Simulation summary

hexagonal In2Ni3Ge [P6/mmm]; GGA-PBEsol; formation energy -0.20 eV atom⁻¹
monoclinic Pb2AgBr5 [C2/c]; PET-OMat-S (machine-learned potential); formation energy -0.90 eV atom⁻¹
hexagonal CoNbSi [P-62m]; MACE-MPA-0 (machine-learned potential); formation energy -0.66 eV atom⁻¹
monoclinic CuLiSi4P6 [Cm]; PET-MAD-S 1.6 (machine-learned potential); formation energy -0.32 eV atom⁻¹
orthorhombic Nb5TaAs2P4 [Imm2]; PET-OMAD-S (machine-learned potential); formation energy -0.97 eV atom⁻¹
BaCd2Sb [P4mm]; GGA-PBEsol; formation energy -0.36 eV atom⁻¹
tetragonal MgK2H4 [I4/mmm]; WC; formation energy -0.29 eV atom⁻¹
LiZrRhPb [F-43m]; BEEF-vdW; formation energy -0.48 eV atom⁻¹
Sr2TeF2 [I4/mmm]; GGA-PBEsol; formation energy -3.06 eV atom⁻¹
tetragonal Al3PTe2 [I4/mmm]; HSE (remark: doubtful: it relaxed to a cell whose proportions differ from the given one's by over 8%); formation energy -0.29 eV atom⁻¹
trigonal Ga3InPSb3 [P3m1]; GAM; formation energy -0.07 eV atom⁻¹
tetragonal CuZn4Si [P4/mmm]; GGA-PBEsol; formation energy 0.09 eV atom⁻¹